DFT results

WC predicts that zinc tin nitride [Pna21] (constrained to the ZnGeN2 lattice) has a CBM effective mass of 0.09 m₀.

CAM-B3LYP predicts that Li1 S3 Ta1 [Pnma] ((010) biaxial strain, ε = +3%) has a calculated E_gap of 4.54 eV.

SOGGA11 gives Hg3ZnSe4 [Amm2] a θD from the mean sound velocity of 171.9 K.

GFN1-xTB (tight binding) predicts that C2 Ge1 Si7 [Cm] has a volume per atom of 17.6 Å³ per atom.